With DFT-r2SCAN, we obtain for Ta6Nb(100) in C2/m (15.4 Å film) a work function of 4.1 eV.
Calculations on a (110)-oriented film of Y2NiIn (about 7 Å thick (on the ordered crystal's own axes), with Ga for the outermost In) with DFT-PBEsol yield a work function of 3.3 eV.
With DFT-r2SCAN, we obtain for the (101) surface of Cr4Ga in I4/m (7.9 Å film) a work function of 3.7 eV.
Calculations on Ir2CoPt(11-20) in R3m (4.0 Å film) with HISS yield a work function of 4.3 eV.
Calculations on TaCu5(101) in P4/mmm (5.2 Å film) with DFT-r2SCAN yield a work function of 4.6 eV.
With DFT-r2SCAN, we obtain for the (10-10) surface of PdNi3 in R-3m (5.2 Å film) a work function of 4.6 eV.
With HSE03, we obtain for the (110) surface of InSn3Se4 in P4/mmm (5.9 Å film) (remark: doubtful) a work function of 4.2 eV.
Calculations on Co5Se8(001) in F-43m (4.8 Å film) with r²SCAN+rVV10 yield a work function of 5.1 eV.
With BEEF-vdW, we obtain for ZrTi4Ir(100) in C2/m (16.1 Å film) a work function of 3.6 eV.
Calculations on a (11-20)-oriented film of SrCu (about 8 Å thick, with Au for the outermost Cu) with DFT-PBEsol yield a work function of 3.0 eV.
With DFT-PBEsol, we obtain for a (11-20) film of In2AuCoSb2 (about 9 Å thick (on the ordered crystal's own axes), with Sn for the outermost In) a work function of 4.6 eV.
With r²SCAN+rVV10, we obtain for the (010) surface of NiGeP3 in Cc (10.6 Å film) a work function of 4.6 eV.
Calculations on a freestanding sheet of Ti2PS2 in R-3m (3 layers) with optB88-vdW yield a work function of 5.8 eV.
Calculations on μ-Ta6Co7(10-11) (4.1 Å film) with DFT-PBEsol yield a work function of 4.2 eV.
Calculations on LaPdZnGe2(100) in I-4m2 (8.4 Å film) with DFT-r2SCAN yield a work function of 3.9 eV.
With HSEsol, we obtain for LaGa3Al(100) in I4mm (11.2 Å film) a work function of 3.8 eV.
With HISS, we obtain for a (110)-oriented film of TiTa2Ru4Al (about 9 Å thick, with Ga for the outermost Al) a work function of 4.7 eV.
With DFT-HSE06, we obtain for CaYPt4In2(11-20) in P-6m2 (4.5 Å film) a work function of 3.8 eV.
With BEEF-vdW, we obtain for MgYPt4Al2(11-20) in R-3m (10.7 Å film) a work function of 4.5 eV.
With r²SCAN+rVV10, we obtain for L12 TiAl3(111) in Pm-3m (9.1 Å film) a work function of 4.5 eV.
With DFT (LDA), we obtain for Ta3NbV(100) in C2/m (6.6 Å film) a work function of 3.6 eV.
Calculations on La2Sb(101) in P4/nmm (16.4 Å film) with r²SCAN+SOC yield a work function of 2.5 eV.
Calculations on Ni3Cu(11-20) in R-3m (3.7 Å film) with DFT-r2SCAN yield a work function of 4.4 eV.
With DFT-r2SCAN, we obtain for VCr3(001) in Cmcm (4.0 Å film) a work function of 4.7 eV.
Calculations on Co3CuAl2(110) in P4mm (7.9 Å film) with HISS yield a work function of 4.6 eV.
Calculations on Ba3Pt7Ga2(100) in C2/m (4.6 Å film) with DFT-PBEsol yield a work function of 3.3 eV.
Calculations on a freestanding sheet of CrSb3S8 in R-3m (1 layer) with rVV10 yield a work function of 5.6 eV.
With SCAN+rVV10, we obtain for Se-site Te (next to 2 Mo and 1 Sn) in a sheet of SnMoSe4 (1 in 24) (remark: doubtful) a work function of 5.5 eV.
With r²SCAN+D3(BJ)-ATM, we obtain for a neutral Ga vacancy (next to 1 Ga, 2 S and 1 Te) in a sheet of Ga2TeS (32-atom cell) (remark: doubtful) a work function of 5.7 eV.
With DFT (LDA), we obtain for the (110) surface of ScV2 in I4/mmm (11.2 Å film) a work function of 4.2 eV.
With DFT-r2SCAN, we obtain for the (110) surface of Ti3Co2 in P4/mmm (6.2 Å film) (remark: doubtful) a work function of 4.1 eV.
Calculations on Rh2Co3Ni(11-20) in P3m1 (3.9 Å film) with vdW-DF-cx yield a work function of 4.2 eV.